First-principles data

| Formula | Space group | System | Theory | Remark | Highest optical phonon frequency at Γ [cm^-1] |
|---|---|---|---|---|---|
| TiSiO$_4$ | Cmmm, #65 | under biaxial strain of -0.75% in the (010) plane | rigid-ion Morse (force field) | without LO-TO splitting | 966 |